- amorphous In-Ga-Zn oxide (In:Ga:Zn = 1:4:1), O atom (bonded to 2 Ga and 1 Zn; 3.88 Å from the defect) at an O vacancy (charge 0; the missing O was bonded to 3 Ga; nearest metals Ga at 1.2 Å, Ga at 1.7 Å, Ga at 3.0 Å, Zn at 3.1 Å and Ga at 3.5 Å): HSE06 on r2SCAN geometries (remark: such values missed their lab check; a learned potential made the glass) ¹⁷O quadrupolar coupling constant C_Q 5.86 MHz
- amorphous gallium zinc oxide with an atomic Ga:Zn ratio of 2:1, O atom (bonded to 1 Ga and 2 Zn; 3.77 Å from the defect) at interstitial H (charge -1; as a hydroxyl; nearest metals Ga at 2.2 Å, Ga at 2.2 Å, Zn at 2.4 Å, Ga at 2.9 Å and Ga at 3.1 Å): HSE06 on r2SCAN geometries (remark: such values missed their lab check; a learned potential made the glass; metals trap two of the electrons) ¹⁷O quadrupolar coupling constant C_Q 4.83 MHz
- amorphous Ga2O3 (a-Ga2O3), O atom (bonded to 3 Ga; 2.86 Å from the defect) (the lower in coupling of 2 such) at interstitial H (charge +1; as a hydroxyl; nearest metals Ga at 2.3 Å, Ga at 2.4 Å, Ga at 2.4 Å, Ga at 2.5 Å and Ga at 2.9 Å): r2SCAN (remark: such values missed their lab check; a learned potential made the glass) ¹⁷O quadrupolar coupling constant C_Q 5.19 MHz, asymmetry ηQ of the quadrupole coupling tensor 0.24
- amorphous indium gallium oxide with an atomic In:Ga ratio of 1:2, O atom (bonded to 3 Ga; 3.78 Å from the defect) at an O vacancy (charge +2; the missing O was bonded to 1 In and 2 Ga; nearest metals Ga at 2.4 Å, In at 2.5 Å, Ga at 2.5 Å, In at 3.1 Å and Ga at 3.6 Å): r2SCAN (remark: such values missed their lab check; a learned potential made the glass; includes a lasting rearrangement of the glass) ¹⁷O quadrupolar coupling constant C_Q 6.76 MHz, asymmetry ηQ of the quadrupole coupling tensor 0.28
- amorphous phase of In-Ga-Zn-O with 2:3:1 cation stoichiometry, O atom (bonded to 2 Ga and 1 Zn; 2.74 Å from the defect) at an O vacancy holding one H (charge +1; as H on metal; the missing O was bonded to 2 Ga and 1 Zn; nearest metals Ga at 1.7 Å, Zn at 2.2 Å, Ga at 2.2 Å, Zn at 2.8 Å and Ga at 3.2 Å): HSE06 on r2SCAN geometries (remark: such values missed their lab check; a learned potential made the glass; includes a lasting rearrangement of the glass) ¹⁷O quadrupolar coupling constant C_Q 4.99 MHz
- amorphous phase of In-Ga-Zn-O with 3:2:1 cation stoichiometry, O atom (neighbours Ga at 1.85 Å (which has 4 O), Zn at 1.95 Å (4 O), In at 2.14 Å (6 O); 2.57 Å from the defect) at interstitial H (charge -1; as H on metal; nearest metals In at 1.8 Å, Ga at 2.0 Å, Zn at 2.0 Å, Ga at 2.8 Å and Ga at 3.1 Å): HSE06 on r2SCAN geometries (remark: such values missed their lab check; a learned potential made the glass; usually not the lowest form at this charge) ¹⁷O quadrupolar coupling constant C_Q 5.16 MHz, asymmetry ηQ of the quadrupole coupling tensor 0.23
- amorphous indium gallium oxide with an atomic In:Ga ratio of 1:5, O atom (bonded to 3 Ga; 3.17 Å from the defect) at an O vacancy (charge 0; the missing O was bonded to 1 In and 2 Ga; nearest metals Ga at 1.3 Å, Ga at 1.4 Å, In at 2.6 Å, Ga at 3.3 Å and In at 3.7 Å): r2SCAN (remark: such values missed their lab check; a learned potential made the glass) ¹⁷O quadrupolar coupling constant C_Q 2.90 MHz, asymmetry ηQ of the quadrupole coupling tensor 0.86
- a-InGaZnO4 obtained at a quenching rate of 3 K ps⁻¹, O atom (bonded to 2 Ga and 1 Zn; 2.50 Å from the defect) at an O vacancy holding one H (charge -1; as H on metal; the missing O was bonded to 3 Ga; nearest metals Ga at 1.7 Å, Ga at 2.0 Å, Ga at 2.2 Å, Ga at 3.0 Å and Zn at 3.3 Å): r2SCAN (remark: such values missed their lab check; a learned potential made the glass; metals trap two of the electrons, and in HSE06 such forms are almost never as stable as charge +1) ¹⁷O quadrupolar coupling constant C_Q 4.98 MHz, asymmetry ηQ of the quadrupole coupling tensor 0.46